DFT results

Task: estimate the PET-OMat-S (machine-learned potential) result for Al1 B1 Ir3 Y1 (P6₃/mmc, No. 194).
Answer: G_Hill 94.79 GPa, E_VRH 245.3 GPa, Γ-point frequency of the computational cell's topmost phonon branch 553.0 1/cm, Poisson's ratio (Voigt–Reuss–Hill average) 0.294, polycrystalline P-wave velocity 5.087 km/s and transverse acoustic velocity vT in polycrystalline form 2.748 km/s

Q: What does PET-OMAD-S (machine-learned potential) give for Sc6IrAg5 (Cmmm)?
A: The G_Hill is 36.81 GPa, the E_VRH is 97.81 GPa, the Poisson's ratio (Voigt–Reuss–Hill average) is 0.329, the polycrystalline P-wave velocity is 4.412 km/s, the transverse acoustic velocity vT in polycrystalline form is 2.229 km/s and the Debye temperature (elastic) is 280.3 K.